First-principles data

## 8-formula-unit perovskite SrHfO<sub>3</sub> cell containing 1 In and 1 Ta in place of Hf atoms, lowest-energy arrangement found, stress-free, space group P-1, pseudocubic axes with a ≤ b ≤ c, single domain at 0 K, clamped strain
r2SCAN+rVV10 with PBEsol's Born charges and ε∞ results
remark: this method missed its lab check
static relative permittivity ε<sub>r</sub> (lowest principal value): 25.3
intermediate principal static relative permittivity: 30.2
static dielectric constant ε<sub>s</sub> (largest principal component): 31.0

## BaTiO<sub>3</sub>/BaZrO<sub>3</sub> superlattice (perovskite structure, (110) orientation), 2 and 2 cation planes in turn, stress-free, space group Pma2, pseudocubic axes a ≤ b, single domain at 0 K and fixed strain
LDA results
remark: the same calculation in r2SCAN+rVV10 missed its lab check; the cell is polar, so this may be a frozen ferroelectric's response
static relative permittivity ε<sub>r</sub> (lowest principal value): 31.7
intermediate principal static relative permittivity: 75.4
static dielectric constant ε<sub>s</sub> (largest principal component): 87.5

## perovskite SrZrO3 with 1 Bi for Sr and 1 K for Sr in 8 formula units, lowest arrangement found, stress-free, space group Pm, pseudocubic axes a ≤ b ≤ c, single domain at 0 K and fixed strain
LDA results
remark: the same calculation in r2SCAN+rVV10 missed its lab check; functionals give different space groups; the cell is polar, so this may be a frozen ferroelectric's response
static relative permittivity ε<sub>r</sub> (lowest principal value): 39.7
intermediate principal static relative permittivity: 41.2
static dielectric constant ε<sub>s</sub> (largest principal component): 49.8

## perovskite phase of NaTaO<sub>3</sub>, coherent (110) layer, biaxial misfit strain u<sub>m</sub> = -2%, single Pnma domain, pseudo-cubic axes ordered a ≤ b, strain-clamped response at 0 K
PBEsol results
remark: the same calculation in r2SCAN+rVV10 missed its lab check; the soft mode is very sensitive to the pseudopotentials
static relative permittivity ε<sub>r</sub> (lowest principal value): 63.0
intermediate principal static relative permittivity: 116
static dielectric constant ε<sub>s</sub> (largest principal component): 226

## perovskite BaTiO<sub>3</sub> with 1 Ba replaced by Y and 1 Ti by Al in a supercell of 8 formula units, one quasi-random cell, stress-free, space group Cm, pseudocubic axes a ≤ b ≤ c, single domain at 0 K and fixed strain
r2SCAN+rVV10 with PBEsol's Born charges and ε∞ results
remark: this method missed its lab check; the cell is polar, so this may be a frozen ferroelectric's response
static relative permittivity ε<sub>r</sub> (lowest principal value): 38.6
intermediate principal static relative permittivity: 125
static dielectric constant ε<sub>s</sub> (largest principal component): 148

## perovskite phase of KTaO<sub>3</sub>, (110) film at 0% biaxial strain, space group Pm-3m, pseudocubic axes a ≤ b, single domain at 0 K and fixed strain
r2SCAN+rVV10 with PBEsol's Born charges and ε∞ results
remark: this method missed its lab check; the soft mode is very sensitive to the pseudopotentials
static relative permittivity ε<sub>r</sub> (lowest principal value): 218
intermediate principal static relative permittivity: 218
static dielectric constant ε<sub>s</sub> (largest principal component): 225

## La/V co-substituted rutile TiO<sub>2</sub> (1 La and 1 V per 16 f.u., each replacing one Ti), most stable of the configurations considered, sp. gr. P1, a ≤ b (ideal rutile axes), single domain at 0 K, cell fixed at its stress-free shape and volume
PBEsol results
remark: the same calculation in r2SCAN+rVV10 missed its lab check; the rutile cell is partly reconstructed; the rutile cell can't hold a distortion that may lower it; the cell is polar, so this may be a frozen ferroelectric's response; undoped rutile TiO2 comes out much too soft
static relative permittivity ε<sub>r</sub> (lowest principal value): 75.2
intermediate principal static relative permittivity: 187
static dielectric constant ε<sub>s</sub> (largest principal component): 210

## Mg/Sb co-substituted rutile TiO<sub>2</sub> (2 Mg and 4 Sb per 12 f.u., each replacing one Ti), lowest arrangement found, stress-free, space group Pmmn, the ideal rutile cell's axes a ≤ b, single domain at 0 K and fixed strain
r2SCAN+rVV10 with PBEsol's Born charges and ε∞ results
remark: this method missed its lab check; undoped rutile TiO2 comes out much too soft
static relative permittivity ε<sub>r</sub> (lowest principal value): 21.2
intermediate principal static relative permittivity: 31.5
static dielectric constant ε<sub>s</sub> (largest principal component): 34.2

## perovskite BaTiO<sub>3</sub> with 1 Ba replaced by Na and 1 Ti by Nb in a supercell of 8 formula units, one special quasirandom structure, stress-free geometry, space group R3m, pseudocubic a ≤ b ≤ c, mechanically clamped single domain at 0 K
r2SCAN+rVV10 with PBEsol's Born charges and ε∞ results
remark: this method missed its lab check; the cell is polar, so this may be a frozen ferroelectric's response
static relative permittivity ε<sub>r</sub> (lowest principal value): 50.8
intermediate principal static relative permittivity: 87.6
static dielectric constant ε<sub>s</sub> (largest principal component): 87.6

## TiO<sub>2</sub>/ZrO<sub>2</sub> superlattice (anatase structure, (100) orientation), 2 and 2 cation planes in turn, stress-free, space group P2/c, the ideal anatase cell's axes, single domain at 0 K and fixed strain
PBEsol results
remark: the same calculation in r2SCAN+rVV10 missed its lab check
static relative permittivity ε<sub>r</sub> (lowest principal value): 19.9
intermediate principal static relative permittivity: 27.8
static dielectric constant ε<sub>s</sub> (largest principal component): 48.9

## RP-type layered perovskite Ca<sub>4</sub>Ti<sub>3</sub>O<sub>10</sub>, (001) film biaxially strained by 0%, P21/c structure, indexed on the parent RP cell with a ≤ b, single domain, clamped at constant strain, 0 K
LDA results
remark: the same calculation in r2SCAN+rVV10 missed its lab check; the Ruddlesden-Popper cell can't hold tilts that may lower it
static relative permittivity ε<sub>r</sub> (lowest principal value): 31.6
intermediate principal static relative permittivity: 102
static dielectric constant ε<sub>s</sub> (largest principal component): 122

## rutile TiO2 with 1 Pb for Ti and 2 Ta for Ti in 16 formula units, lowest arrangement found, stress-free, space group P1, the ideal rutile cell's axes a ≤ b, single domain at 0 K and fixed strain
LDA results
remark: the same calculation in r2SCAN+rVV10 missed its lab check; the rutile cell can't hold a distortion that may lower it; the cell is polar, so this may be a frozen ferroelectric's response; the gap is narrow, which makes responses unsure; undoped rutile TiO2 comes out much too soft
static relative permittivity ε<sub>r</sub> (lowest principal value): 185
intermediate principal static relative permittivity: 376
static dielectric constant ε<sub>s</sub> (largest principal component): 467